{"formula": "near-interface O vacancy with 2 N substituted for 2 O beside it, for amorphous ZrO2 on amorphous Al2O3", "case": "0.1 Å into the amorphous Al2O3 from interface 1", "xc": "r²SCAN", "remark": "one site in one model; a metastable level in HSE06; the glass itself may hold the carrier; the defect moves or rebonds away from this site; includes a wider rearrangement of the stack; the same calculation in HSE06 missed its lab check", "(0/-1) charge transition level above the VBM of amorphous ZrO2 [eV]": 3.72, "(-1/-2) charge transition level above the VBM of amorphous ZrO2 [eV]": 3.64}